Simulation summary

| Formula | System | Method | Remark | Effective barrier (largest energy rise from an earlier to a later state along the pathway, including desorption) [eV] |
|---|---|---|---|---|
| Si(100)(2×1) with two H atoms per dimer (one on each Si) | etch step (*Si)2(*SiH)Si• + Br2(g) → (*Si)2(*SiH)SiBr + Br(g) (the dangling bond taking Br from Br2), 1.18 nm² surface cell | HSE06-D3(BJ)//r2SCAN+rVV10 | this method missed its lab check on barriers; its electronic state is in doubt; no saddle was found; semilocal DFT tends to lower or remove radicals' barriers | 0.51 |